Simulation summary

The (100) surface of CaBi2O6 (P42/mnm) (ending in O over 2 O and CaBi2) was studied in r2SCAN meta-GGA, where its surface relaxation Δz of the outer O atoms (relative to the slab center, outward positive) equals 0.09 angstrom.